Q: What does optB88-vdW give for SY (Fm-3m, cubic) (with the lattice vectors of ScS)?
A: The C44 is 24.64 GPa and the Poisson's ratio (Voigt–Reuss–Hill average) is 0.336.
In experiments on unstrained SY (NaCl type, Fm-3m), the Poisson's ratio is 0.284 (polycrystal).

Task: estimate the SevenNet-0 (machine-learned potential) result for O6ScSr2Ta (P4/mmm, tetragonal).
Answer: C44 62.85 GPa

Q: What does PET-MAD-S 1.6+D3(BJ) (machine-learned potential) give for Ba2F8PbSn (P4mm, tetragonal)?
A: The C44 is 19.13 GPa.

Q: What does MACE-MPA-0 (machine-learned potential) give for AlBiO6Sr2 (P4/mmm, tetragonal)?
A: The C44 is 78.15 GPa.

Task: estimate the AM05 result for AlGaIn2Sb4 (P-42m, tetragonal).
Answer: C44 30.44 GPa, Poisson's ratio (Voigt–Reuss–Hill average) 0.252, Vickers hardness H_V from an empirical formula 3.633 GPa, aggregate compressional wave velocity V_P 3.724 km s⁻¹, transverse sound velocity v_t of the polycrystalline aggregate 2.145 km s⁻¹ and θ_D from elastic constants 222.7 K

Q: What does DFT-PBE give for GaAlPSb (P3m1)?
A: The C44 is 28.01 GPa.

Q: What does MACE-MPA-0 (machine-learned potential) give for O6Sr2TiZr (P4/mmm, tetragonal)?
A: The C44 is 82.96 GPa.

Task: estimate the PET-OMAD-S (machine-learned potential) result for Li2VNbO6 (R-3).
Answer: C44 102.6 GPa, Poisson's ratio (Voigt–Reuss–Hill average) 0.225, aggregate compressional wave velocity V_P 7.987 km s⁻¹, transverse sound velocity v_t of the polycrystalline aggregate 4.755 km s⁻¹ and θ_D from elastic constants 732.3 K

Q: What does DFT-PBEsol give for Ba3GeTe4 (Pm-3m, cubic)?
A: The C44 is 9.41 GPa.

Task: estimate the MACE-MPA-0 (machine-learned potential) result for K2O6TaV (P4/mmm, tetragonal).
Answer: C44 98.75 GPa, Poisson's ratio (Voigt–Reuss–Hill average) 0.233, aggregate compressional wave velocity V_P 7.733 km s⁻¹, transverse sound velocity v_t of the polycrystalline aggregate 4.561 km s⁻¹ and θ_D from elastic constants 650.8 K

Task: estimate the GFN1-xTB (tight binding) result for InGa2As3 (P63mc).
Answer: C44 18.42 GPa, Poisson's ratio (Voigt–Reuss–Hill average) 0.319, Vickers hardness H_V from an empirical formula 3.690 GPa, aggregate compressional wave velocity V_P 4.127 km s⁻¹, transverse sound velocity v_t of the polycrystalline aggregate 2.127 km s⁻¹ and θ_D from elastic constants 244.0 K

Q: What does MACE-MPA-0 (machine-learned potential) give for O6RuSr2Ta (P4/mmm, tetragonal)?
A: The C44 is 56.60 GPa, the Poisson's ratio (Voigt–Reuss–Hill average) is 0.318, the aggregate compressional wave velocity V_P is 5.977 km s⁻¹, the transverse sound velocity v_t of the polycrystalline aggregate is 3.086 km s⁻¹ and the θ_D from elastic constants is 434.3 K.